Calculated properties

When Hf2TiO in Cc is calculated with HSE (remark: without LO-TO splitting), the top zone-centre optical mode is 482 1/cm.
We ran DFT-LDA on Sr2CoH5 in I4mm (remark: without LO-TO splitting) and found that its top zone-centre optical mode is 1750 1/cm.